Computed values

| Crystal | Symmetry | Functional | Remark | Effective mass of electrons [m₀] |
|---|---|---|---|---|
| Rb2MgGeO4 | I-4 | r2SCAN+D3(BJ)-ATM | - | 0.39 |
| Zr₃S₅Te | #157 | vdW-DF3-opt1 | - | 0.54 |
| AlNaCs₂Br₅F | #107 | DFT (r2SCAN) | - | 0.38 |
| AgLaCs₂I₆ | #164 | hybrid DFT (HSE06) | - | 0.63 |
| ordered Ba₀.₅Sr₀.₅Pb₂Te₃ | #12 | DFT (PBEsol) | doubtful | 0.16 |
| ordered CsK₀.₅Rb₀.₅AuP | #6 | DFT (PBEsol) | doubtful | 0.36 |
| CdBaH₂O₂F₂ | #6 | DFT (PBEsol) | - | 0.46 |
| ordered YCuTe₁.₅S₀.₅ | #8 | hybrid DFT (HSE06) | doubtful | 0.55 |
| Cu₂MgSiS₂Te₂ | #5 | EV93 | - | 0.24 |
| ordered Ga₀.₅Al₀.₅P₀.₇₅Sb₀.₂₅ | #160 | HLE17 | - | 0.14 |
| AgPO3 | C2/m | DFT-LDA | - | 0.43 |
| ordered In₀.₃₇₅Ga₀.₆₂₅P | #156 | DFT-LDA | - | 0.15 |
| Cu₂GeS₂Te | #44 | r2SCAN-L | doubtful: the gap is so narrow that the bands may be inverted | 0.27 |
| ZnCaSrS₃ | #15 | DFT (PBEsol) | - | 0.26 |
| SnCdLi₂Se₂Te₂ | #5 | hybrid DFT (HSE06) | - | 0.18 |
| PtYLiSi | #216 | DFT (r2SCAN) | - | 0.47 |